Sr2Ir [Fm-3m] by PBE => density 6.36 g/cm³, energy above competing phases 116 meV/atom, cohesive energy 3.60 eV/atom, states at Fermi level 1.04 per eV per atom
CrB-type nickel monoboride by r2SCAN => density 7.31 g/cm³, energy above competing phases 2 meV/atom, cohesive energy 5.67 eV/atom, states at Fermi level 0.26 per eV per atom; vs experimental value: density = 7.13 g/cm³ (CrB type)
tetragonal SrZnCl4 [I41/a, #88] by r2SCAN => density 3.21 g/cm³, energy above competing phases -7 meV/atom, cohesive energy 3.53 eV/atom
trigonal LiMgInF6 [P312, #149] by r2SCAN => density 4.05 g/cm³, energy above competing phases 73 meV/atom, cohesive energy 4.38 eV/atom
hexagonal ThPd3Al2 [P6/mmm, #191] by r2SCAN => density 9.32 g/cm³, energy above competing phases 108 meV/atom, cohesive energy 5.05 eV/atom, states at Fermi level 0.63 per eV per atom
orthorhombic Ca2Au3 [Cmcm, #63] by PBE => density 9.05 g/cm³, energy above competing phases 23 meV/atom, cohesive energy 3.33 eV/atom, states at Fermi level 0.39 per eV per atom
chromatite (calcium chromate) by r2SCAN+rVV10 => density 3.22 g/cm³, energy above competing phases -167 meV/atom, cohesive energy 5.46 eV/atom; vs experimental value: density = 3.22 g/cm³ (293 K)
tetragonal Ti5Rh4Bi2 [I4/mmm, #139] by r2SCAN+rVV10 => density 9.02 g/cm³, cohesive energy 5.39 eV/atom, states at Fermi level 0.83 per eV per atom